First-principles data

Within GGA-PBEsol, GaNb$_8$Ni$_2$Si (space group P422, #89) is found to have a heat of formation of -0.3 eV atom⁻¹. BIn$_3$P$_4$ (space group P$\bar{4}$3m, #215) was studied in GGA-PBEsol, where its Poisson's ratio (Voigt–Reuss–Hill average) equals 0.287, its calculated Vickers hardness (empirical relation) equals 6.164 GPa, its v$_L$ (polycrystal) equals 5.391 km s⁻¹, its polycrystalline shear wave velocity equals 2.948 km s⁻¹ and its elastic-constant Debye temperature T$_D$ equals 353.8 K. Within r²SCAN, Bi$_2$Ga$_4$PSb (space group I$\bar{4}$2m, #121) (at 2 GPa) is found to have an atomic volume of 27 Å³ per atom. C$_2$Lu$_2$Mg (space group P$\bar{3}$m1, #164) was studied in rSCAN, where its density of states N(E) averaged over approximately E$_F$ ± 0.2 eV equals 0.040 states/eV per atom.